Calculated properties

PBEsol predicts that D022 NbAl3 in I4/mmm has a density of states within about 0.2 eV of the Fermi level of 0.133 states/eV per atom.
PBE gives CuAu₇ in C2/m a lattice constant a of 9.751 Å, a lattice constant b of 2.966 Å and a lattice constant c of 9.827 Å.
PBEsol predicts that beta-diantimony tetroxide(001) surface (6.5 Å thick film) has a mean distance to the nearest neighbour of 1.955 Å, a distance between the film's outermost nuclei of 6.572 Å and a shortest distance between two atoms of 1.937 Å.
PBEsol gives AlSrGe in P-6m2 a density of states within about 0.4 eV of the Fermi level of 0.405 states/eV per atom.
r2SCAN predicts that a neutral nitrogen-site vacancy (V_N) in δ′-niobium nitride (36 atoms/cell) has a density of states within about 0.4 eV of the Fermi level of 0.250 states/eV per atom.
PW91 gives a (110) slab of CdSe (cadmium selenide) (thickness: approx. 9 Å) an ionization energy of 5.68 eV.
LDA predicts that Y2AlSi2 in Immm has a computed band gap of 0.00 eV.
PET-OMat-S (machine-learned potential) predicts that the (100) surface of In3P2As in I-4m2 (6.4 Å film) has a surface energy of 0.56 J/m2.
r2SCAN predicts that ordered Hf₀.₇₅Zr₀.₂₅N in Pm-3m has a computed band gap of 0.00 eV.
PBE predicts that NiPdFeMn(100) surface in Ama2 (6.5 Å thick film) has a net magnetic moment of 2.01 μB/atom.
r2SCAN gives ordered W₀.₂₅Mo₀.₇₅Si₂ in C2/m a density of states within about 0.4 eV of the Fermi level of 0.096 states/eV per atom.
PBEsol predicts that the (100) surface of RhCuAl4 in I422 (12.0 Å film) (remark: doubtful) has a surface energy of 1.74 J/m2.